Calculated properties

According to revTPSS, ordered In₀.₂₅Sc₀.₇₅N (Imm2, #44) has a volume of 14 Å³/atom.

According to CHGNet 0.3.0 (machine-learned potential), Cs2NaNF6 (Fm-3m) (at 9 GPa) has a volume of 14 Å³/atom.

At the rVV10 level, CdAsI (P21/m) (+3% biaxial strain in the (001) plane) shows a volume of 35 Å³/atom.

According to PET-OMat-S (machine-learned potential), Ag₂CdSiTe₄ (C2, #5) has a volume of 32 Å³/atom.

According to PBEsol, Nb₂CoAl₄ (Cm, #8) (nonmagnetic calculation) has a volume of 15 Å³/atom.

At the PET-OMat-S (machine-learned potential) level, Na₂PdS₂ (Cmc2₁, #36) shows a volume of 21 Å³/atom.

At the rev-vdW-DF2 level, WPt₂S₃Se₃ (Cm, #8) shows a volume of 20 Å³/atom.

At the SevenNet-0 (machine-learned potential) level, Mn2MoN (P-6m2) shows a volume of 11 Å³/atom.

At the PBEsol level, ZnMoO3 (R-3) shows a volume of 11 Å³/atom.

According to PET-OMAD-S+D3(BJ) (machine-learned potential), BaCaSeTe (P2₁/m, #11) (Pm ordering, 50% unlike pairs) has a volume of 32 Å³/atom.

According to PBEsol, Ti₃HfC₃ (Cmcm, #63) has a volume of 12 Å³/atom.

At the r²SCAN level, ordered Cd₀.₅Zn₀.₅Se (P3m1, #156) shows a volume of 26 Å³/atom.